Relaxed structures from a DFT study of randomly placed F atoms on Co sites in CoSi2 (Fm-3m); 12.1 per 100 lattice sites, or 36% of the Co sites

They can include metastable forms, forms that only their symmetry keeps from distorting, and reference structures, such as a clean host or a free molecule. Many lattices were held, and may come from another functional. Learned potentials proposed many of the starting structures, and made any amorphous part.

A periodic cell (44 Co, 25 F and 138 Si atoms), relaxed in PBEsol with the lattice free:
207
Lattice="5.4195 -7.8083 8.3131 -10.847 -7.8812 -2.839 8.1369 -7.9308 -11.2128" pbc="T T T"
Si -1.102 -14.386 -12.713
Co 5.578 -10.454 -11.422
Co 0.065 -15.726 -11.276
Co 2.995 -13.145 -11.15
F -2.657 -14.067 -10.257
Si 4.535 -8.96 -10.18
Si 1.36 -11.993 -10.088
Si 4.163 -14.653 -9.975
Si 4.459 -11.966 -9.962
Si -1.311 -17.188 -9.934
Si 1.425 -17.123 -9.926
Si 1.484 -14.497 -9.894
Si -1.167 -11.604 -9.86
Si 6.984 -9.228 -9.914
Si -1.196 -14.687 -9.686
F 2.129 -10.483 -9.238
Co 0.096 -18.597 -8.704
F 5.386 -14.331 -8.701
F 4.253 -9.656 -8.655
Co 0.065 -13.101 -8.637
Co 2.788 -15.797 -8.526
Co 8.081 -10.654 -8.493
Si 5.953 -7.541 -8.514
Co -2.55 -16.03 -8.279
Si -3.762 -12.388 -7.773
F -2.783 -9.768 -7.66
Si 4 -12.023 -7.456
Si 1.379 -14.52 -7.303
Si -6.08 -12.01 -7.279
Si -1.049 -17.23 -7.17
Si 1.53 -17.202 -7.25
Si 4.16 -17.002 -7.111
Si -1.19 -14.593 -7.115
Si -1.383 -12.177 -7.061
Si 1.431 -12.018 -7.104
Si 1.468 -19.624 -7.031
Si -3.865 -14.663 -7.034
Si 9.341 -11.944 -6.988
Si 6.611 -11.71 -7.03
Si 6.888 -9.179 -6.962
Si 1.317 -6.738 -6.952
Si 3.872 -14.413 -6.863
Si 1.364 -9.185 -6.851
Si -1.212 -9.098 -6.9
Si 6.927 -14.081 -6.783
Si -4.218 -9.095 -6.768
Si 3.703 -9.086 -6.66
Si 3.803 -6.736 -6.678
F 5.451 -6.401 -6.443
Co 0.272 -15.877 -5.892
Co -0.036 -10.745 -5.854
F 0.245 -19.408 -5.819
Co 5.267 -10.387 -5.751
Co 2.833 -23.404 -5.724
Co 2.964 -18.424 -5.715
Co 5.582 -15.537 -5.683
Co -5.514 -10.506 -5.603
Co -2.652 -7.811 -5.515
F 8.118 -14.009 -5.301
F -3.575 -12.687 -5.318
F 3.3 -12.208 -5.231
F 10.232 -15.718 -5.131
Co 2.431 -7.645 -5.116
Si 1.799 -14.394 -4.829
F -2.666 -17.141 -4.665
Si 9.126 -11.668 -4.511
Si 1.778 -21.89 -4.439
Si 1.61 -17.031 -4.418
Si 4.255 -17.002 -4.396
Si 6.558 -9.148 -4.363
Si 4.253 -19.689 -4.275
Si 6.931 -16.88 -4.321
Si 9.479 -16.943 -4.278
Si 6.737 -11.531 -4.279
Si 1.174 -9.388 -4.279
Si -1.361 -9.349 -4.348
Si 7.194 -19.408 -4.214
Si -0.93 -16.733 -4.243
Si 4.261 -14.479 -4.229
Si -1.253 -12.113 -4.228
Si 1.12 -12.061 -4.216
Si -6.727 -11.824 -4.151
Si -6.735 -9.228 -4.175
Si -4.022 -9.237 -4.207
Si -4.101 -6.544 -4.181
Si 1.715 -19.561 -4.123
Si 6.892 -14.454 -4.051
Si 12.192 -14.115 -4.15
Si -4.228 -11.751 -4.074
Si 3.884 -9.104 -4.125
Si 4.199 -11.542 -3.968
Si -9.298 -8.99 -3.972
Si 1.16 -6.106 -4.015
Si -1.24 -6.827 -3.936
Si 3.89 -6.357 -3.949
Si -4.236 -14.843 -3.794
Si -1.834 -14.49 -3.636
Si 9.796 -13.71 -3.284
Co 0.025 -18.4 -3.056
Co 5.632 -18.336 -3.104
F 0.284 -14.578 -3.127
Co 2.903 -15.717 -2.951
Co 5.612 -13.007 -2.981
Co -2.722 -5.15 -2.975
Co -2.603 -10.679 -2.938
Co 5.367 -7.771 -2.871
Co -5.416 -13.156 -2.751
Co 2.402 -10.698 -2.757
Co -8.094 -10.489 -2.765
Co -5.365 -7.912 -2.822
F 2.07 -3.621 -2.816
Co 8.308 -15.557 -2.677
F 1.082 -7.879 -2.037
F -2.765 -16.913 -1.948
Si -1.405 -9.068 -1.828
Si 1.787 -19.298 -1.653
Si 1.448 -16.992 -1.738
Si 4.287 -17.027 -1.666
Si 6.759 -16.851 -1.698
Si 1.301 -14.559 -1.677
Si 4.306 -14.402 -1.694
Si 6.34 -9.373 -1.721
Si 1.652 -6.165 -1.674
Si -1.364 -3.864 -1.673
Si -1.356 -12.05 -1.621
Si -6.584 -11.661 -1.601
Si -1.444 -6.49 -1.624
Si -1.008 -17.207 -1.489
Si 3.929 -11.986 -1.507
Si -3.992 -9.239 -1.496
Si 3.8 -9.228 -1.498
Si -3.963 -6.53 -1.532
Si -3.936 -3.866 -1.512
Si 1.163 -12.194 -1.437
Si 6.891 -11.862 -1.421
Si -3.996 -11.818 -1.432
Si 0.93 -9.618 -1.435
Si -6.73 -9.18 -1.425
Si -9.399 -9.147 -1.357
Si 4.069 -6.449 -1.424
Si 1.224 -3.456 -1.356
Si 6.817 -14.331 -1.338
Si -4.274 -14.368 -1.214
Si -1.557 -14.441 -1.211
Si 9.357 -11.924 -1.208
Si -6.432 -6.729 -1.212
Si 9.348 -14.4 -0.997
Co 0.095 -5.113 -0.521
Co 5.299 -10.612 -0.184
Co -2.581 -7.895 -0.189
Co -0.082 -15.775 -0.089
Co 5.459 -15.744 -0.118
F 2.595 -14.8 -0.137
Co -5.373 -10.496 -0.103
Co 2.692 -7.724 -0.066
Co -2.905 -13.219 0.101
F -1.142 -11.031 0.068
Co 8.081 -13.118 0.344
F -2.704 -17.619 0.443
Si -1.19 -6.405 0.779
Si 1.095 -9.203 0.922
Si 6.27 -8.885 0.885
Si 1.259 -12.164 0.981
Si 3.77 -11.942 1.041
Si 3.842 -14.415 1.11
Si 3.792 -9.301 1.145
Si 1.203 -6.471 1.091
Si -6.758 -11.885 1.19
Si -3.99 -11.613 1.212
Si 4.113 -6.73 1.199
Si -1.276 -3.968 1.153
Si 1.214 -3.899 1.17
Si 6.721 -11.605 1.291
Si -4.019 -9.15 1.251
Si -1.349 -9.09 1.252
Si -4.199 -14.568 1.384
Si -1.455 -14.479 1.379
Si -1.337 -16.982 1.452
Si 9.469 -11.663 1.497
Si 1.14 -14.481 1.565
Si -1.636 -11.966 1.567
F 5.384 -13.822 2.187
Co 2.252 -10.63 2.199
F 3.19 -4.678 2.419
F -5.004 -12.029 2.572
Co -2.819 -15.792 2.7
Co -2.651 -10.355 2.675
Co 5.216 -7.989 2.693
Co -0.138 -13.047 2.773
F -0.956 -8.136 2.807
Si 0.967 -6.428 3.439
Si 6.072 -11.606 3.594
Si 3.673 -9.285 3.649
Si 3.753 -11.616 3.838
Si 1.432 -8.982 3.909
Si -1.315 -14.551 4.027
Si -1.241 -11.514 4.049
Si 1.262 -11.711 4.05
Si 6.557 -9.218 4.129
Si -3.69 -14.185 4.297
Si -1.49 -9.077 4.257
Si -3.577 -11.769 4.439
Si 4.36 -6.354 4.504
Co 0.115 -10.203 5.425
F 4.448 -8.735 5.586
F -1.426 -13.016 6.173
Si 4.556 -9.26 7.169

A periodic cell (44 Co, 25 F and 138 Si atoms), relaxed in PBEsol with the lattice free:
207
Lattice="8.3466 7.942 -5.4445 -10.9111 7.8369 -2.5572 -0.0569 8.0732 13.7216" pbc="T T T"
Si -1.425 14.138 -6.856
Si -4.146 14.352 -6.666
Si 1.535 11.844 -6.513
F -0.23 14.425 -5.54
Co -2.794 13.074 -5.345
F -0.614 10.841 -4.409
Si 3.992 11.828 -4.249
Si 6.783 9.037 -4.098
Si 4.096 9.265 -4.051
Si -4.359 14.202 -4.089
Si -1.323 14.616 -4.053
Si 1.481 12.225 -4.039
Si 1.376 9.005 -3.915
Si -3.829 9.203 -3.932
Si -4.104 11.792 -3.857
Si -1.21 9.197 -3.799
Si -6.64 11.538 -3.71
Si -1.561 12.181 -3.7
F -3.11 14.769 -2.957
Co -8.281 10.305 -2.763
Co 2.691 10.643 -2.781
Co 5.402 7.881 -2.671
Co 0.045 13.433 -2.671
F 3.674 4.635 -2.591
Co -2.716 10.605 -2.461
F -0.664 6.99 -2.396
Co -5.608 13.123 -2.42
F 5.503 12.115 -1.924
F -5.376 8.904 -1.751
Si 1.897 6.13 -1.718
Si -6.746 6.412 -1.597
Si 3.865 12.134 -1.628
Si -1.533 16.869 -1.59
Si 1.182 3.846 -1.502
Si -3.952 17.081 -1.52
Si -3.994 6.589 -1.352
Si -9.764 9.055 -1.352
Si 4.094 9.353 -1.352
Si 6.709 9.362 -1.444
Si 1.333 12.039 -1.367
Si -4.23 4.052 -1.297
Si 1.287 9.453 -1.328
Si 1.523 14.757 -1.323
Si -7.415 8.725 -1.235
Si -6.702 11.476 -1.216
Si -1.314 12.052 -1.218
Si -1.216 4.059 -1.135
Si 4.038 6.888 -1.118
Si -1.248 9.447 -1.14
Si -4.036 11.982 -1.126
Si -4.295 14.463 -1.064
Si -1.074 14.623 -1.097
Si -1.621 6.356 -0.984
Si -3.957 9.503 -0.954
F 0.836 6.785 -0.568
Co -2.548 18.561 -0.427
F -8.193 11.888 -0.334
Co 2.883 13.333 -0.067
Co -5.495 16.119 -0.073
Co -2.87 2.64 -0.016
Co 0.328 16.138 0.045
Co -5.414 5.561 0.084
Co -2.639 7.997 0.138
Co 0.066 10.845 0.149
Co -2.631 13.406 0.137
F 5.713 11.623 0.321
Co -5.363 10.853 0.488
Si 7.41 12.021 0.699
Si -1.256 17.408 1.05
Si -7.048 9.177 1.089
Si 1.546 9.209 1.073
Si 3.946 9.503 1.117
Si -1.338 3.58 1.234
Si 1.149 3.853 1.153
Si 1.279 12.341 1.198
Si -3.929 17.424 1.236
Si 4.005 6.82 1.303
Si 4.167 11.928 1.34
Si -3.724 15.007 1.259
Si -9.514 9.082 1.372
Si -6.838 14.708 1.359
Si -1.121 14.795 1.409
Si -3.942 9.435 1.547
Si -1.217 9.568 1.452
Si -3.773 11.986 1.472
Si 4.14 14.526 1.464
Si 1.586 14.778 1.458
Si 1.591 17.357 1.455
Si -1.136 19.733 1.458
F -1.595 5.246 1.647
Si -6.702 6.807 1.581
Si -4.15 6.799 1.569
Si -1.241 12.145 1.553
Si 1.649 6.534 1.754
Si -1.528 7.075 1.809
Si -6.567 12.331 1.867
Si -8.913 12.612 2.09
F 2.249 11.586 2.398
F -4.651 14.293 2.466
Co -0.149 2.409 2.607
Co -2.413 16.279 2.591
Co 0.3 8.179 2.651
Co -2.509 21.065 2.713
Co -5.471 8.332 2.813
Co 3.03 16.056 2.839
Co 0.114 13.501 2.876
F 0.476 17.262 2.865
Co 5.216 13.129 2.978
Co -2.623 10.84 3.05
F -8.114 10.41 3.367
Si 7.128 12.012 3.553
Si -6.316 17.469 3.77
Si -1.411 9.106 3.91
Si -0.125 4.17 3.957
Si 4.222 9.534 3.962
Si 1.823 9.562 4.042
Si -0.99 15.047 3.966
Si -0.986 6.607 4.087
Si -4.201 6.785 4.065
Si -3.864 9.249 4.083
Si 1.587 7.03 4.189
Si -6.748 9.59 4.151
Si -1.212 12.218 4.202
Si -3.923 16.975 4.152
Si -1.236 19.721 4.16
Si -9.192 11.918 4.333
Si 4.006 11.92 4.324
Si -6.262 12.077 4.326
Si 4.119 14.618 4.289
Si 1.562 14.746 4.261
Si 1.685 17.348 4.289
Si 6.635 14.304 4.354
Si -1.379 17.345 4.373
Si -3.918 19.986 4.421
Si -6.614 14.632 4.451
Si 1.248 11.932 4.563
Si -3.886 12.319 4.562
Si -4.309 14.675 4.898
F -0.469 9.911 5.135
Co -2.527 7.735 5.383
F -1.879 14.457 5.525
Co 5.652 15.974 5.529
Co 3.019 8.173 5.604
Co 0.266 16.233 5.644
Co -2.853 18.48 5.594
F -4.661 9.815 5.65
F 6.03 11.607 5.698
Co -7.935 13.128 5.749
Co 2.73 13.206 5.658
Co -0.003 20.848 5.741
Co -2.735 23.612 5.693
F 3.124 17.679 5.954
F -5.322 16.838 6.321
F 0.43 6.321 6.573
Si -1.83 6.148 6.801
Si -0.998 9.151 6.775
Si -1.038 11.992 6.785
Si 4.105 14.604 6.891
Si 6.764 14.553 6.927
Si 1.47 14.693 6.937
Si -1.57 19.794 6.93
Si -3.649 8.987 6.968
Si -3.761 12.126 7.031
Si -9.4 14.45 7.033
Si -6.681 14.564 7.046
Si -1.291 17.35 6.952
Si 1.481 9.255 7.077
Si 3.881 11.798 7.131
Si 1.38 11.958 7.109
Si -1.019 14.899 7.117
Si 4.3 17.088 7.065
Si -4.16 19.792 7.092
Si 1.887 6.941 7.158
Si -6.689 11.845 7.167
Si -3.898 17.342 7.203
Si -3.883 14.488 7.266
Si -7.192 16.959 7.322
Si 1.194 17.472 7.342
Co -2.327 10.499 7.896
F -1.033 7.167 8.173
Co 5.36 13.221 8.28
Co 2.774 15.985 8.311
Co 0.028 13.376 8.398
Co -2.511 16.002 8.428
Co -5.409 13.244 8.503
Co -5.354 18.451 8.59
Co 2.442 10.551 8.661
Si -3.804 9.407 9.414
Si -1.605 12.09 9.356
F -8.395 14.911 9.381
Si 4.149 14.697 9.51
Si -1.3 9.194 9.582
Si 4.221 11.689 9.564
Si -6.868 17.124 9.639
Si -6.888 11.841 9.688
Si -4.1 11.77 9.717
Si -1.425 14.474 9.682
Si 1.579 14.583 9.663
Si 1.174 8.992 9.84
Si 1.318 12.04 9.761
Si -9.916 14.261 9.845
Si -3.946 14.74 9.86
Si -6.346 14.77 9.872
F -0.934 10.792 10.419
Co -2.799 13.143 11.011
Si 0.959 9.364 12.278
Si -1.517 9.281 12.512

A periodic cell (44 Co, 25 F and 138 Si atoms), relaxed in PBEsol with the lattice free:
207
Lattice="8.3504 7.954 -5.4445 -10.9086 7.8398 -2.5587 -0.0519 8.0812 13.7234" pbc="T T T"
Si -1.419 14.147 -6.854
Si -4.141 14.367 -6.67
Si 1.56 11.868 -6.508
F -0.242 14.474 -5.538
Co -2.795 13.095 -5.332
F -0.606 10.867 -4.421
Si 3.962 11.779 -4.288
Si 6.782 9.052 -4.099
Si 4.097 9.259 -4.056
Si -4.36 14.211 -4.089
Si 1.484 12.254 -4.016
Si -1.319 14.642 -4.046
Si 1.365 9.001 -3.925
Si -3.827 9.197 -3.927
Si -1.202 9.219 -3.815
Si -4.102 11.797 -3.848
Si -6.645 11.54 -3.711
Si -1.561 12.194 -3.696
F -3.175 14.778 -2.892
Co -8.288 10.31 -2.765
Co 2.674 10.641 -2.791
Co 5.4 7.893 -2.668
Co 0.04 13.456 -2.671
F 3.677 4.635 -2.6
Co -2.703 10.604 -2.46
F -0.666 7.002 -2.417
Co -5.61 13.109 -2.415
F 5.398 12.179 -2.033
Si 1.907 6.123 -1.727
F -5.377 8.914 -1.738
Si -6.726 6.424 -1.582
Si -1.555 16.881 -1.57
Si 1.183 3.841 -1.513
Si 3.825 12.015 -1.516
Si -3.972 17.132 -1.516
Si 4.097 9.363 -1.358
Si 6.699 9.386 -1.445
Si 1.314 12.062 -1.366
Si -4.229 4.061 -1.309
Si -3.986 6.588 -1.347
Si -9.772 9.072 -1.348
Si 1.268 9.46 -1.322
Si 1.526 14.787 -1.323
Si -7.424 8.739 -1.224
Si -6.708 11.471 -1.207
Si -1.312 12.062 -1.212
Si -1.215 4.066 -1.149
Si 4.045 6.883 -1.115
Si -1.235 9.458 -1.131
Si -4.032 11.978 -1.119
Si -4.284 14.452 -1.064
Si -1.077 14.643 -1.092
Si -1.614 6.366 -0.996
Si -3.951 9.501 -0.955
F 0.837 6.79 -0.589
Co -2.573 18.583 -0.413
F -8.191 11.884 -0.322
Co 2.883 13.353 -0.078
Co -5.48 16.115 -0.082
Co -2.872 2.632 -0.03
Co -5.394 5.567 0.124
Co -2.629 8.002 0.136
Co -2.626 13.413 0.141
Co 0.331 16.158 0.056
Co 0.07 10.873 0.164
F 5.724 11.711 0.249
Co -5.363 10.85 0.502
Si 7.424 12.041 0.686
Si -7.08 9.2 1.107
Si 1.558 9.232 1.064
Si 3.968 9.515 1.115
Si -1.258 17.436 1.055
Si -1.33 3.587 1.212
Si 1.148 3.86 1.15
Si 1.283 12.361 1.211
Si 4.011 6.818 1.296
Si 4.188 11.943 1.332
Si -6.834 14.709 1.346
Si -3.716 15.012 1.261
Si -3.932 17.428 1.251
Si -9.541 9.107 1.402
Si -1.119 14.805 1.415
Si -3.926 9.439 1.546
Si -1.207 9.58 1.455
Si -3.769 11.99 1.471
Si 4.146 14.543 1.456
Si 1.588 14.798 1.461
Si 1.596 17.384 1.464
Si -1.125 19.76 1.481
F -1.647 5.238 1.625
Si -6.705 6.83 1.588
Si -4.15 6.846 1.588
Si -1.239 12.159 1.562
Si 1.657 6.537 1.747
Si -1.499 7.077 1.789
Si -6.567 12.333 1.878
Si -8.911 12.621 2.107
F 2.309 11.62 2.379
F -4.603 14.241 2.471
Co -0.163 2.417 2.607
Co 0.317 8.184 2.639
Co -2.407 16.295 2.593
Co -2.505 21.095 2.727
Co -5.496 8.387 2.81
Co 3.04 16.078 2.837
Co 0.12 13.512 2.888
F 0.487 17.299 2.872
Co -2.619 10.84 3.049
Co 5.226 13.147 2.972
F -8.151 10.452 3.445
Si 7.13 12.035 3.564
Si -6.316 17.478 3.78
Si -0.116 4.185 3.944
Si -1.403 9.109 3.905
Si -4.202 6.788 4.044
Si 4.236 9.54 3.963
Si 1.833 9.568 4.027
Si -0.974 15.073 3.968
Si -0.989 6.611 4.069
Si -3.863 9.25 4.089
Si 1.593 7.033 4.18
Si -6.754 9.613 4.173
Si -1.21 12.223 4.2
Si -3.914 16.992 4.158
Si -1.233 19.757 4.185
Si 4.027 11.931 4.325
Si -6.245 12.097 4.334
Si 4.125 14.633 4.28
Si 1.572 14.768 4.261
Si 1.705 17.382 4.29
Si -9.2 11.926 4.353
Si 6.641 14.323 4.35
Si -6.601 14.617 4.412
Si -1.372 17.372 4.371
Si -3.913 20.005 4.425
Si 1.263 11.951 4.547
Si -3.867 12.327 4.576
Si -4.298 14.687 4.907
F -0.457 9.914 5.124
Co -2.519 7.742 5.379
F -1.843 14.471 5.525
Co 5.662 15.988 5.524
Co 3.034 8.18 5.588
Co 0.283 16.264 5.642
Co -2.849 18.504 5.6
F -4.65 9.834 5.656
F 6.034 11.625 5.693
Co 2.744 13.215 5.655
Co -2.714 23.629 5.699
Co -7.938 13.153 5.762
Co 0.012 20.873 5.761
F 3.134 17.702 5.938
F -5.286 16.835 6.345
F 0.446 6.346 6.562
Si -1.821 6.158 6.801
Si -0.987 9.152 6.769
Si -1.02 11.99 6.781
Si 4.12 14.618 6.887
Si 6.781 14.568 6.927
Si 1.487 14.707 6.925
Si -1.279 17.371 6.948
Si -1.565 19.82 6.935
Si -3.638 8.991 6.962
Si -3.727 12.141 7.036
Si -9.407 14.458 7.028
Si -6.617 14.565 7.005
Si 4.306 17.104 7.048
Si 1.495 9.257 7.071
Si 3.892 11.814 7.134
Si 1.395 11.959 7.1
Si -0.99 14.922 7.117
Si -4.152 19.813 7.103
Si 1.905 6.954 7.153
Si -6.712 11.872 7.197
Si -3.879 17.365 7.221
Si -3.84 14.496 7.268
Si -7.184 16.951 7.328
Si 1.201 17.5 7.348
Co -2.308 10.499 7.894
F -1.016 7.169 8.18
Co 5.367 13.235 8.283
Co 2.784 16.002 8.297
Co 0.046 13.381 8.391
Co -2.486 16.018 8.424
Co -5.381 13.269 8.505
Co -5.344 18.463 8.601
Co 2.46 10.551 8.658
Si -1.589 12.098 9.35
F -8.352 14.868 9.32
Si -3.789 9.412 9.405
Si 4.155 14.717 9.505
Si -1.29 9.202 9.584
Si 4.234 11.691 9.57
Si -6.865 17.134 9.644
Si -4.079 11.778 9.7
Si -6.876 11.872 9.692
Si -1.411 14.481 9.671
Si 1.592 14.596 9.659
Si 1.187 8.998 9.842
Si 1.326 12.038 9.75
Si -9.89 14.285 9.845
Si -6.337 14.776 9.884
Si -3.928 14.761 9.86
F -0.931 10.798 10.419
Co -2.789 13.156 11.005
Si 0.964 9.358 12.279
Si -1.507 9.278 12.51

A periodic cell (44 Co, 25 F and 138 Si atoms), relaxed in PBEsol with the lattice free:
207
Lattice="10.8327 -2.6522 8.0443 2.7715 13.4755 -0.0132 -5.4658 2.6661 13.4778" pbc="T T T"
F 0.254 0.425 1.001
Si 1.305 3.928 1.302
Si 1.2 6.477 1.343
Si 1.526 1.47 1.548
Co 2.71 10.814 2.254
Co 2.697 5.371 2.59
Co 2.718 -0.042 2.671
Co -0.153 2.488 2.887
Co 5.639 7.815 2.891
Si 4.317 9.529 3.519
Si 1.29 9.631 3.645
Si 4.124 11.95 3.734
Si 1.427 3.883 3.807
Si 4.048 3.926 3.841
Si 1.396 6.765 3.893
Si 1.49 1.338 3.977
Si 4.048 1.31 4.03
F 0.259 5.276 4.112
Si 4.248 6.352 4.077
Si 6.868 6.389 4.132
Si 6.829 9.367 4.075
Si 6.768 12.045 4.063
Si -1.462 1.082 4.215
Si 1.791 12.095 4.156
F 2.881 8.728 4.316
Co 7.98 2.727 5.341
Co 2.677 2.777 5.297
Co 5.274 10.806 5.32
Co 5.276 -0.042 5.407
F 1.093 0.264 5.409
Co 0.254 10.612 5.393
F 5.496 4.59 6.075
F 8.477 7.47 6.19
Si 1.38 6.887 6.315
Si -1.106 7.018 6.347
Si -1.212 4.086 6.356
Si 1.304 4.198 6.496
Si 3.912 6.762 6.541
Si 6.733 9.389 6.466
Si 6.64 1.246 6.644
Si -1.138 1.544 6.643
Si 9.473 3.931 6.646
Si 6.862 6.562 6.557
Si 4.097 9.362 6.585
Si 9.211 9.737 6.589
Si 4.006 12.179 6.632
Si 3.912 1.323 6.707
Si 1.583 11.979 6.74
Si 6.551 12.244 6.652
Si 3.885 3.862 6.786
Si 1.627 9.323 6.838
Si 9.146 1.381 6.899
Si 6.876 3.764 6.918
Si 9.737 6.446 6.865
Si 1.282 1.718 6.965
Si -1.002 9.389 6.982
Si 9.073 12.092 7.002
Co 5.523 7.832 7.679
Co 2.666 5.382 7.935
Co 10.694 8.256 7.89
Co 8.051 -0.203 8.041
Co 10.769 2.446 7.972
Co 8.146 5.23 8.002
Co 0.377 13.464 7.982
Co 5.303 2.612 8.134
Co 2.416 0.053 8.167
F 4.095 10.284 8.21
F -0.383 3.811 8.502
F 6.728 10.659 8.735
F 0.309 7.267 8.752
Si 12.046 6.858 9.126
Si 9.274 9.432 9.129
Si 7.005 1.53 9.162
Si 4.262 4.303 9.191
Si 6.827 6.603 9.249
Si 12.057 9.504 9.178
Si -1.379 1.519 9.314
Si 9.517 3.942 9.333
Si 1.279 4.031 9.266
Si 4.137 6.803 9.259
Si 9.419 6.767 9.292
Si 1.546 9.548 9.32
Si 1.601 11.961 9.297
Si 3.866 1.343 9.395
Si -1.348 6.737 9.418
Si 6.45 9.037 9.366
Si -1.167 9.528 9.44
Si -1.106 12.193 9.449
Si 9.497 1.206 9.464
Si 1.189 1.604 9.507
Si 6.786 4.034 9.463
Si -1.754 4.388 9.524
Si 9.209 11.842 9.473
Si 1.608 6.445 9.645
Si 9.012 -1.468 9.662
Si 6.591 12.334 9.687
Si 3.955 12.371 9.761
Si 4.198 9.561 9.883
F 6.077 0.636 10.282
Co 10.957 5.421 10.515
Co -2.824 2.817 10.635
F 3.224 3.686 10.621
Co 2.769 8.064 10.646
Co 8.032 8.177 10.613
Co 5.472 5.483 10.738
Co -2.614 8.074 10.704
Co 8.166 2.717 10.753
Co 0.242 10.832 10.805
F 1.704 13.993 10.845
Co 0.012 5.278 10.871
F 10.505 9.778 11.12
Co 5.195 11.087 11.204
Si 9.624 6.789 11.802
Si 3.88 1.192 11.882
Si 1.449 1.419 11.916
Si 6.526 7.062 11.88
Si 1.221 9.169 11.922
Si 6.734 4.042 12.014
Si 9.264 4.421 12
Si -1.251 9.43 12.026
Si 9.679 12.208 11.999
Si 9.234 1.19 12.074
Si 6.811 1.263 12.121
Si -1.396 3.929 12.145
Si -3.894 6.599 12.091
Si 1.353 6.686 12.11
Si 4.002 6.743 12.116
Si 6.804 9.599 12.114
Si -1.303 11.971 12.126
Si 4.169 4.202 12.159
Si -1.373 6.617 12.153
Si 9.365 9.193 12.238
Si -1.285 14.899 12.19
Si -4.186 3.914 12.268
Si 1.144 3.961 12.322
Si 4.208 9.343 12.28
Si 6.763 12.244 12.346
Si 3.826 12.461 12.393
Si 1.121 14.742 12.357
Si 1.297 12.134 12.54
F 2.608 9.91 12.873
Co 5.244 2.506 13.198
F 7.837 6.768 13.163
F -3.538 9.764 13.22
Co 2.658 5.31 13.444
Co -0.07 8.048 13.43
Co 8.339 10.838 13.371
Co -0.094 2.435 13.525
Co -2.785 5.227 13.506
Co 5.341 8.022 13.636
F 2.5 0.677 14.154
Si -1.875 11.736 14.435
F 7.21 -0.11 14.537
Si 7.038 1.874 14.503
Si 6.858 4.346 14.465
Si -1.272 14.798 14.65
Si 4.066 3.911 14.678
Si 1.16 6.485 14.707
Si -1.429 6.618 14.743
Si 9.77 9.382 14.733
F 0.148 13.551 14.674
Si -1.359 3.92 14.801
Si 6.944 6.855 14.778
Si 7.001 9.517 14.804
Si 3.998 11.881 14.803
Si 4.204 1.285 14.89
Si 1.368 3.899 14.861
Si 4.013 6.512 14.854
F 2.672 8.744 14.864
Si -1.427 9.433 14.897
Si 7.073 12.247 14.857
Si 1.006 9.05 15.003
Si 1.606 11.65 14.961
Si 1.224 1.393 15.063
Si 4.52 9.506 15.053
Si 9.468 11.816 15.059
Si 1.492 14.775 15.058
Co 8.413 3.104 15.697
F 6.052 1.351 15.86
Co -0.05 5.23 16.132
Co 8.373 8.211 16.111
Co 5.743 11.069 16.204
Co 2.781 13.326 16.222
Co 2.863 2.646 16.287
F 6.205 6.326 16.431
Si 4.408 4.257 17.046
Si 1.427 6.691 17.164
Si 6.893 3.938 17.39
Si 3.938 6.622 17.438
Si 4.173 9.388 17.358
Si 1.114 1.48 17.463
Si 1.286 3.96 17.527
Si 6.938 9.549 17.465
Si 9.616 12.068 17.497
Si 7.079 12.284 17.538
Si 4.02 11.848 17.626
Si 7.173 7.101 17.684
Si 4.161 1.25 17.761
Si 6.481 1.714 18.027
F 4.952 13.969 18.301
Co 5.412 8.024 18.787
F 4.537 3.513 18.992
Co 8.294 10.804 18.951
Si 6.463 6.333 19.89
Si 6.715 9.583 20.07
Si 6.771 12.175 20.135
Si 4.105 1.125 20.193
